Calculated properties

hydroxyl-covered monoclinic HfO2(-111) with OH densities of 2.3 nm⁻² (terminal) and 2.3 nm⁻² (bridging), surface Hf atom (bonded to 6 O, and to Cl of the adsorbate; 1.8 Å below the adsorbate-free surface's top heavy atom; one of 2 alike) beside intact adsorbed Si(nPr)Cl3, at a coverage of 0.76/nm²; HSE06 ΔSCF on r2SCAN+rVV10 geometries (remark: its lab check passed, but had no case like this; at best metastable, as a reacted form is lower; less sure for a transition metal in a compound); core-level Hf 4f7/2 binding-energy shift (relative to the substrate's own line) 0.07 eV